Crystal; Case; Functional; Remark; Result
Y-doped wurtzite GaN with Y on 41.7% of cation sites; stress-free, one quasi-random Ga28Y20N48 cell, single domain; PBEsol; not checked against measurements; "elastic constant C11 207 GPa; elastic constant C12 118 GPa; elastic constant C13 114 GPa; elastic constant C33 174 GPa; elastic constant C44 55 GPa"
ZrO2, polar orthorhombic phase (Pca21); (101) film at +2% biaxial strain, single domain, axis 1 the long one and 3 along the polarization as counted from fluorite; r2SCAN+rVV10; not checked against measurements; "elastic constant C11 311 GPa; elastic constant C22 385 GPa; elastic constant C33 370 GPa; elastic constant C23 116 GPa; elastic constant C13 86 GPa; elastic constant C12 104 GPa"
polar orthorhombic ZrO2 (space group 29) with cation-site Ca at 3.12% and compensating O vacancies on 1.56% of the O sublattice; (111) film at +2% biaxial strain, one quasi-random Zr31CaO63 cell, single domain, axis 1 the long one and 3 along the polarization as counted from fluorite; LDA; not checked against measurements; "elastic constant C11 311 GPa; elastic constant C22 374 GPa; elastic constant C33 374 GPa; elastic constant C23 126 GPa; elastic constant C13 106 GPa; elastic constant C12 136 GPa"
polar orthorhombic (Pca21) Hf0.5Zr0.5O2 with Ga on 6.25% of the cation sites and compensating vacancies on 1.56% of the O sites; (001) film at -3% biaxial strain, one quasi-random Hf15Zr15Ga2O63 cell, single domain, axis 1 the long one and 3 along the polarization as counted from fluorite; LDA; not checked against measurements; "elastic constant C11 456 GPa; elastic constant C22 419 GPa; elastic constant C33 452 GPa; elastic constant C23 174 GPa; elastic constant C13 152 GPa; elastic constant C12 228 GPa"
Lu-doped wurtzite GaN with Lu on 50% of cation sites; stress-free, one quasi-random Ga24Lu24N48 cell, single domain; r2SCAN; not checked against measurements; "elastic constant C11 228 GPa; elastic constant C12 129 GPa; elastic constant C13 120 GPa; elastic constant C33 167 GPa; elastic constant C44 72 GPa"
polar orthorhombic HfO2 (space group 29) with cation-site Al at 6.25% and compensating O vacancies on 1.56% of the O sublattice; (001) film at +1% biaxial strain, one quasi-random Hf30Al2O63 cell, single domain, axis 1 the long one and 3 along the polarization as counted from fluorite; r2SCAN; not checked against measurements; "elastic constant C11 264 GPa; elastic constant C22 380 GPa; elastic constant C33 389 GPa; elastic constant C23 124 GPa; elastic constant C13 78 GPa; elastic constant C12 92 GPa"
In-doped wurtzite Al0.75Sc0.25N with In on 4.17% of cation sites; stress-free, one quasi-random Al34Sc12In2N48 cell, single domain; PBEsol; not checked against measurements; "elastic constant C11 304 GPa; elastic constant C12 142 GPa; elastic constant C13 125 GPa; elastic constant C33 231 GPa; elastic constant C44 94 GPa"
wurtzite AlN with In on 8.33% of the cation sites; (0001) film at -1% biaxial strain, one quasi-random Al44In4N48 cell, single domain; LDA; not checked against measurements; "elastic constant C11 393 GPa; elastic constant C12 155 GPa; elastic constant C13 113 GPa; elastic constant C33 391 GPa; elastic constant C44 103 GPa"
titanium-doped Hf0.5Zr0.5O2 in the polar Pca2_1 phase, Ti on 6.25% of cation sites; (111) film at -3% biaxial strain, one quasi-random Hf15Zr15Ti2O64 cell, single domain, axis 1 the long one and 3 along the polarization as counted from fluorite; r2SCAN+rVV10; not checked against measurements; "elastic constant C11 456 GPa; elastic constant C22 418 GPa; elastic constant C33 380 GPa; elastic constant C23 137 GPa; elastic constant C13 142 GPa; elastic constant C12 193 GPa"
Sc-doped wurtzite AlN with Sc on 41.7% of cation sites; (0001) film at +1% biaxial strain, one quasi-random Al28Sc20N48 cell, single domain; r2SCAN; not checked against measurements; "elastic constant C11 291 GPa; elastic constant C12 146 GPa; elastic constant C13 135 GPa; elastic constant C33 150 GPa; elastic constant C44 110 GPa"
Pca2₁ Hf0.5Zr0.5O2 with an uncompensated oxygen-vacancy concentration of 1.56% of the O sublattice; (111) film at +2% biaxial strain, one quasi-random Hf16Zr16O63 cell, single domain, axis 1 the long one and 3 along the polarization as counted from fluorite; PBEsol; not checked against measurements; "elastic constant C11 310 GPa; elastic constant C22 362 GPa; elastic constant C33 351 GPa; elastic constant C23 111 GPa; elastic constant C13 86 GPa; elastic constant C12 113 GPa"
Lu-doped wurtzite GaN with Lu on 33.3% of cation sites; (0001) film at 0% biaxial strain, one quasi-random Ga32Lu16N48 cell, single domain; r2SCAN; not checked against measurements; "elastic constant C11 259 GPa; elastic constant C12 130 GPa; elastic constant C13 118 GPa; elastic constant C33 225 GPa; elastic constant C44 71 GPa"
wurtzite AlN alloyed with Zn and Ta at 8.33% and 4.17% of the cation sites, respectively; stress-free, one quasi-random Al42Zn4Ta2N48 cell, single domain; r2SCAN; not checked against measurements; "elastic constant C11 375 GPa; elastic constant C12 136 GPa; elastic constant C13 111 GPa; elastic constant C33 347 GPa; elastic constant C44 111 GPa"
Al,W-codoped polar orthorhombic Hf0.5Zr0.5O2 (Pca2₁) with 6.25% Al and 3.12% W on the cation sites; stress-free, one quasi-random Zr15Hf14Al2WO64 cell, single domain, axis 1 the long one and 3 along the polarization as counted from fluorite; HSE06; not checked against measurements; "elastic constant C11 241 GPa; elastic constant C22 383 GPa; elastic constant C33 378 GPa; elastic constant C23 123 GPa; elastic constant C13 58 GPa; elastic constant C12 97 GPa"
wurtzite AlN alloyed with B and Gd at 16.7% and 16.7% of the cation sites, respectively; stress-free, one quasi-random Al32B8Gd8N48 cell, single domain; r2SCAN; not checked against measurements; "elastic constant C11 247 GPa; elastic constant C12 105 GPa; elastic constant C13 111 GPa; elastic constant C33 275 GPa; elastic constant C44 93 GPa"
wurtzite GaN with Ca on 8.33% of the cation sites and Sn on 8.33% of the cation sites; stress-free, one quasi-random Ga40Ca4Sn4N48 cell, single domain; r2SCAN; not checked against measurements; "elastic constant C11 304 GPa; elastic constant C12 122 GPa; elastic constant C13 99 GPa; elastic constant C33 314 GPa; elastic constant C44 81 GPa"
FE-phase HfO2 (Pca21) with [Al] = 12.5% of cation sites, compensating [V_O] = 3.12% of O sites and the dopants filling consecutive cation c-planes one by one; stress-free, Hf28Al4O62 cell, single domain, axis 1 the long one and 3 along the polarization as counted from fluorite; r2SCAN+rVV10; not checked against measurements; "elastic constant C11 296 GPa; elastic constant C22 387 GPa; elastic constant C33 389 GPa; elastic constant C23 130 GPa; elastic constant C13 79 GPa; elastic constant C12 121 GPa"
Pca2₁ HfO2 with an uncompensated oxygen-vacancy concentration of 1.56% of the O sublattice; (001) film at +2% biaxial strain, Hf32O63 cell, single domain, axis 1 the long one and 3 along the polarization as counted from fluorite; PBEsol; not checked against measurements; "elastic constant C11 283 GPa; elastic constant C22 366 GPa; elastic constant C33 339 GPa; elastic constant C23 108 GPa; elastic constant C13 80 GPa; elastic constant C12 92 GPa"
silicon-doped HfO2 in the polar Pca2_1 phase, Si on 3.12% of cation sites; stress-free, one quasi-random Hf31SiO64 cell, single domain, axis 1 the long one and 3 along the polarization as counted from fluorite; PBEsol; not checked against measurements; "elastic constant C11 344 GPa; elastic constant C22 382 GPa; elastic constant C33 385 GPa; elastic constant C23 132 GPa; elastic constant C13 106 GPa; elastic constant C12 131 GPa"
wurtzite GaN alloyed with Zn and Hf at 16.7% and 16.7% of the cation sites, respectively; stress-free, one quasi-random Ga32Zn8Hf8N48 cell, single domain; r2SCAN; not checked against measurements; "elastic constant C11 296 GPa; elastic constant C12 133 GPa; elastic constant C13 112 GPa; elastic constant C33 274 GPa; elastic constant C44 78 GPa"
polar orthorhombic Hf0.5Zr0.5O2 (space group 29) with cation-site Zn at 3.12% and compensating O vacancies on 1.56% of the O sublattice; (111) film at 0% biaxial strain, one quasi-random Zr16Hf15ZnO63 cell, single domain, axis 1 the long one and 3 along the polarization as counted from fluorite; PBEsol; not checked against measurements; "elastic constant C11 350 GPa; elastic constant C22 369 GPa; elastic constant C33 368 GPa; elastic constant C23 125 GPa; elastic constant C13 110 GPa; elastic constant C12 136 GPa"
polar orthorhombic (Pca21) HfO2 with Sc on 12.5% of the cation sites and Nb on 12.5% of the cation sites; stress-free, one quasi-random Hf24Sc4Nb4O64 cell, single domain, axis 1 the long one and 3 along the polarization as counted from fluorite; r2SCAN; not checked against measurements; "elastic constant C11 340 GPa; elastic constant C22 395 GPa; elastic constant C33 393 GPa; elastic constant C23 124 GPa; elastic constant C13 92 GPa; elastic constant C12 124 GPa"
titanium-doped HfO2 in the polar Pca2_1 phase, Ti on 6.25% of cation sites; (001) film at -1% biaxial strain, one quasi-random Hf30Ti2O64 cell, single domain, axis 1 the long one and 3 along the polarization as counted from fluorite; r2SCAN+rVV10; not checked against measurements; "elastic constant C11 437 GPa; elastic constant C22 421 GPa; elastic constant C33 420 GPa; elastic constant C23 142 GPa; elastic constant C13 126 GPa; elastic constant C12 176 GPa"
wurtzite Al0.75Sc0.25N with Zn on 2.08% of the cation sites and Si on 2.08% of the cation sites; stress-free, one quasi-random Al34Sc12SiZnN48 cell, single domain; PBEsol; not checked against measurements; "elastic constant C11 310 GPa; elastic constant C12 144 GPa; elastic constant C13 127 GPa; elastic constant C33 231 GPa; elastic constant C44 96 GPa"
Lu,Nb-codoped polar orthorhombic ZrO2 (Pca2₁) with 6.25% Lu and 6.25% Nb on the cation sites; stress-free, one quasi-random Zr28Lu2Nb2O64 cell, single domain, axis 1 the long one and 3 along the polarization as counted from fluorite; r2SCAN; not checked against measurements; "elastic constant C11 337 GPa; elastic constant C22 378 GPa; elastic constant C33 372 GPa; elastic constant C23 123 GPa; elastic constant C13 97 GPa; elastic constant C12 127 GPa"
Gd-doped wurtzite GaN with Gd on 16.7% of cation sites; (0001) film at +3% biaxial strain, one quasi-random Ga40Gd8N48 cell, single domain; LDA; not checked against measurements; "elastic constant C11 253 GPa; elastic constant C12 103 GPa; elastic constant C13 101 GPa; elastic constant C33 254 GPa; elastic constant C44 82 GPa"
Pca21-phase ZrO2 doped with 3.12% Al and 3.12% Sc (cation-site basis) and containing 1.56% compensating O vacancies (O-site basis); stress-free, one quasi-random Zr30AlScO63 cell, single domain, axis 1 the long one and 3 along the polarization as counted from fluorite; HSE06; not checked against measurements; "elastic constant C11 320 GPa; elastic constant C22 389 GPa; elastic constant C33 394 GPa; elastic constant C23 128 GPa; elastic constant C13 94 GPa; elastic constant C12 123 GPa"
wurtzite GaN with Zn on 16.7% of the cation sites and Hf on 16.7% of the cation sites; (0001) film at -2% biaxial strain, one quasi-random Ga32Zn8Hf8N48 cell, single domain; r2SCAN+rVV10; not checked against measurements; "elastic constant C11 318 GPa; elastic constant C12 157 GPa; elastic constant C13 125 GPa; elastic constant C33 324 GPa; elastic constant C44 70 GPa"
polar orthorhombic (Pca21) ZrO2 with Y on 12.5% of the cation sites, Ce on 6.25% of the cation sites and compensating vacancies on 3.12% of the O sites; stress-free, one quasi-random Zr26Y4Ce2O62 cell, single domain, axis 1 the long one and 3 along the polarization as counted from fluorite; r2SCAN+rVV10; "not checked against measurements; the polar phase is strongly distorted"; "elastic constant C11 325 GPa; elastic constant C22 386 GPa; elastic constant C33 373 GPa; elastic constant C23 126 GPa; elastic constant C13 100 GPa; elastic constant C12 122 GPa"
silicon-doped ZrO2 in the polar Pca2_1 phase, Si on 3.12% of cation sites; stress-free, one quasi-random Zr31SiO64 cell, single domain, axis 1 the long one and 3 along the polarization as counted from fluorite; HSE06; not checked against measurements; "elastic constant C11 303 GPa; elastic constant C22 386 GPa; elastic constant C33 389 GPa; elastic constant C23 130 GPa; elastic constant C13 88 GPa; elastic constant C12 116 GPa"
polar orthorhombic Hf0.5Zr0.5O2 (space group 29) with cation-site La at 6.25% and compensating O vacancies on 1.56% of the O sublattice; stress-free, one quasi-random Hf15Zr15La2O63 cell, single domain, axis 1 the long one and 3 along the polarization as counted from fluorite; LDA; not checked against measurements; "elastic constant C11 379 GPa; elastic constant C22 370 GPa; elastic constant C33 363 GPa; elastic constant C23 130 GPa; elastic constant C13 127 GPa; elastic constant C12 155 GPa"
Pca2₁ Hf0.5Zr0.5O2 with an uncompensated oxygen-vacancy concentration of 3.12% of the O sublattice; (001) film at +2% biaxial strain, one quasi-random Hf16Zr16O62 cell, single domain, axis 1 the long one and 3 along the polarization as counted from fluorite; PBEsol; not checked against measurements; "elastic constant C11 281 GPa; elastic constant C22 345 GPa; elastic constant C33 302 GPa; elastic constant C23 101 GPa; elastic constant C13 79 GPa; elastic constant C12 94 GPa"